DFT results

## Cp adsorbed on Si-terminated TiSi(210) (axes b < c < a)
RPBE//rev-vdW-DF2 results
remark: the same calculation in rev-vdW-DF2 missed its lab check
formation energy (against CH4(g) and H2(g)): 6.10 eV

## gallium mononitride, B on the Ga site, charge 0, atom: N with 4 Ga at 1.93 to 1.94 Å, 3.3 Å from the defect
PBEsol ΔSCF on r2SCAN geometries results
remark: such values missed their lab check
core-level N 1s binding-energy shift (relative to the perfect crystal): -0.09 eV